DFT results

At the r2SCAN molecular dynamics level, the recoil ejection of TiCl from the surface of initially bare TiN(100), with N replaced by 3 Cl at 1.4 per nm² (single trajectory, E_recoil = 9.946 eV, TiCl with its bridging ligands kicked collectively along the outward normal, 4 Ti–N + 3 Cl–Ti bonds to the surface, Ti depth 2.53 Å below the top atom, cell area 0.71 nm², 0 K, leaving fragment = kicked atoms + ligands still attached − any lost) shows a perpendicular kinetic energy of the ejecting fragment, t = 12.54 fs of 8.54 eV, a perpendicular kinetic energy of the ejecting fragment, t = 22.66 fs of 7.40 eV, a perpendicular kinetic energy of the ejecting fragment, t = 36.06 fs of 5.99 eV, a perpendicular kinetic energy of the ejecting fragment, t = 51.05 fs of 4.69 eV, a perpendicular kinetic energy of the ejecting fragment, t = 66.98 fs of 3.92 eV and a perpendicular kinetic energy of the ejecting fragment, t = 83.24 fs of 3.54 eV.